Computed values

Crystal; Case; Method; Remark; Lattice constant a [Å]; Lattice constant c [Å]
vacancy-compensated Al-doped Zn0.67Mg0.33O in the layered hexagonal phase, kept flat, with 8.33% Al and 4.17% vacancies per cation site; cell and ions relaxed to zero stress, single Zn26Mg16Al4O48 SQS cell; r2SCAN+rVV10; not checked against measurements; 3.410; 4.312